{"compound": "C13Si3", "space_group": "P3m1", "method": "MACE-MPA-0 (machine-learned potential)", "energy of formation [eV per atom]": 0.29}
{"compound": "EuGeS3", "space_group": "P-1", "method": "PBE+U", "energy of formation [eV per atom]": -1.37}
{"compound": "Al2B2N3As", "space_group": "Pmm2", "method": "rev-vdW-DF2", "energy of formation [eV per atom]": -0.37}
{"compound": "Ti2AlC MAX phase", "space_group": "P63/mmc", "method": "WC", "remark": "doubtful: it includes the strain energy of another functional's geometry", "energy of formation [eV per atom]": -0.76}
{"compound": "ZnSiO3 (zinc metasilicate)", "space_group": "R3m", "method": "r²SCAN+D3(BJ)", "energy of formation [eV per atom]": -1.86, "experiment": "ZnSiO3 (phase not stated): formation enthalpy -294.6 kcal/mol (298 K)"}
{"compound": "ZrTaSi", "space_group": "Ima2", "method": "MACE-MPA-0 (machine-learned potential)", "energy of formation [eV per atom]": -0.63}
{"compound": "Mg16HoCo12", "space_group": "I-43m", "method": "DFT (PBE)", "energy of formation [eV per atom]": 0.07}
{"compound": "Fe6CoPt", "space_group": "R-3m", "method": "DFT (PBEsol)", "energy of formation [eV per atom]": -0.02}